Simulation summary

| Formula | Symmetry | Theory | Result |
|---|---|---|---|
| NaPbB5O9 | P21/c | r2SCAN meta-GGA | electron density-of-states effective mass 2.8 m₀; conduction band effective density of states N_c at 300 K 1.2e+20 cm⁻³; energy distance from the lowest conduction band to the next 0.21 eV; hole effective mass 8.9 m₀; hole density-of-states effective mass 10 m₀; valence band effective density of states N_v at 300 K 8.1e+20 cm⁻³ |
| SrZnF6 | P-1 | r2SCAN meta-GGA | electron density-of-states effective mass 3.0 m₀; conduction band effective density of states N_c at 300 K 1.3e+20 cm⁻³; E(next same-spin CB) − E(lowest CB) 0.07 eV; hole effective mass 3.0 m₀; hole density-of-states effective mass 3.1 m₀; valence band effective density of states N_v at 300 K 1.4e+20 cm⁻³ |
| KHg2UCl6 | Fm-3m | r2SCAN+U | electron density-of-states effective mass 11 m₀; conduction band effective density of states N_c at 300 K 9.3e+20 cm⁻³; E(next same-spin CB) − E(lowest CB) 0.00 eV; E_CBM(opposite spin) − E_CBM 0.48 eV; hole effective mass 4.3 m₀; hole density-of-states effective mass 11 m₀ |
| C18H20O4 | P-1 | r2SCAN+rVV10 | electron density-of-states effective mass 1.7 m₀; conduction band effective density of states N_c at 300 K 5.5e+19 cm⁻³; energy distance from the lowest conduction band to the next 0.21 eV; hole effective mass 4.2 m₀; hole density-of-states effective mass 7.8 m₀; valence band effective density of states N_v at 300 K 5.5e+20 cm⁻³ |
| CsYbCl3 | Pm-3m | r2SCAN+rVV10 | electron density-of-states effective mass 0.38 m₀; conduction band effective density of states N_c at 300 K 5.8e+18 cm⁻³; energy distance from the lowest conduction band to the next 0.14 eV; hole effective mass 24 m₀; hole density-of-states effective mass 33 m₀; valence band effective density of states N_v at 300 K 4.7e+21 cm⁻³ |
| Rb2CaI2Br2 | I4/mmm | r2SCAN+rVV10 | electron density-of-states effective mass 0.37 m₀; conduction band effective density of states N_c at 300 K 5.6e+18 cm⁻³; energy distance from the lowest conduction band to the next 0.04 eV; hole effective mass 2.5 m₀; hole density-of-states effective mass 5.7 m₀; valence band effective density of states N_v at 300 K 3.4e+20 cm⁻³ |
| C8H11N5O4 | P-1 | r2SCAN+rVV10 | electron density-of-states effective mass 8.7 m₀; conduction band effective density of states N_c at 300 K 6.5e+20 cm⁻³; energy distance from the lowest conduction band to the next 0.00 eV; hole effective mass 30 m₀; hole density-of-states effective mass 16 m₀; valence band effective density of states N_v at 300 K 1.7e+21 cm⁻³ |
| MgGaAlTe2Se2 | C2 | r2SCAN+rVV10 | electron density-of-states effective mass 0.37 m₀; conduction band effective density of states N_c at 300 K 5.6e+18 cm⁻³; energy distance from the lowest conduction band to the next 0.63 eV; hole effective mass 0.67 m₀; hole density-of-states effective mass 1.7 m₀; valence band effective density of states N_v at 300 K 5.5e+19 cm⁻³ |
| CsLiPuBr6 | P-31c | r2SCAN+rVV10 | electron density-of-states effective mass 11 m₀; conduction band effective density of states N_c at 300 K 9.4e+20 cm⁻³; E(next same-spin CB) − E(lowest CB) 0.00 eV; E_CBM(opposite spin) − E_CBM 1.15 eV; hole effective mass 3.9 m₀; hole density-of-states effective mass 3.3 m₀ |
| Cs3RbCd2H8 | P-3m1 | r2SCAN meta-GGA | electron density-of-states effective mass 1.4 m₀; conduction band effective density of states N_c at 300 K 4.2e+19 cm⁻³; energy distance from the lowest conduction band to the next 0.20 eV; hole effective mass 1.5 m₀; hole density-of-states effective mass 1.8 m₀; valence band effective density of states N_v at 300 K 5.9e+19 cm⁻³ |
| MnSc2CrO6 | P21/c | r2SCAN+U | electron density-of-states effective mass 4.3 m₀; conduction band effective density of states N_c at 300 K 2.2e+20 cm⁻³; E(next same-spin CB) − E(lowest CB) 1.37 eV; hole effective mass 4.1 m₀; hole density-of-states effective mass 4.8 m₀; valence band effective density of states N_v at 300 K 2.6e+20 cm⁻³ |
| K2Mo3As4O20 | C2/c | r2SCAN meta-GGA | electron density-of-states effective mass 5.9 m₀; conduction band effective density of states N_c at 300 K 3.6e+20 cm⁻³; energy distance from the lowest conduction band to the next 0.00 eV; hole effective mass 26 m₀; hole density-of-states effective mass 12 m₀; valence band effective density of states N_v at 300 K 1.1e+21 cm⁻³ |
| Ra3RhO6 | C2/m | r2SCAN meta-GGA | electron density-of-states effective mass 2.0 m₀; conduction band effective density of states N_c at 300 K 7.2e+19 cm⁻³; E(next same-spin CB) − E(lowest CB) 0.18 eV; hole effective mass 2.7 m₀; hole density-of-states effective mass 2.6 m₀; valence band effective density of states N_v at 300 K 1.1e+20 cm⁻³ |
| Sr2PtO4 | Cmce | r2SCAN meta-GGA | electron density-of-states effective mass 2.8 m₀; conduction band effective density of states N_c at 300 K 1.2e+20 cm⁻³; energy distance from the lowest conduction band to the next 1.17 eV; hole effective mass 1.9 m₀; hole density-of-states effective mass 3.2 m₀; valence band effective density of states N_v at 300 K 1.5e+20 cm⁻³ |
| C16H8F4I2N2O2 | P-1 | r2SCAN+rVV10 | electron density-of-states effective mass 2.7 m₀; conduction band effective density of states N_c at 300 K 1.1e+20 cm⁻³; energy distance from the lowest conduction band to the next 1.22 eV; hole effective mass 2.5 m₀; hole density-of-states effective mass 2.8 m₀; valence band effective density of states N_v at 300 K 1.2e+20 cm⁻³ |
| Ca6CrN5 | P63/mcm | r2SCAN meta-GGA | electron density-of-states effective mass 6.2 m₀; conduction band effective density of states N_c at 300 K 3.9e+20 cm⁻³; E(next same-spin CB) − E(lowest CB) 0.00 eV; hole effective mass 32 m₀; hole density-of-states effective mass 12 m₀; valence band effective density of states N_v at 300 K 1e+21 cm⁻³ |